DFT results

Compound & Space group & Theory & Electron effective mass m* [m_e] \\
\hline
Sc2CS & R3m & mBJ & 0.43 \\